r2SCAN+rVV10 predicts that Pm-3m LiTl(110) on R-3m B(01-12) (remark: this method failed a lab check: work of separation) has an ideal work of separation of 1.94 J m-2.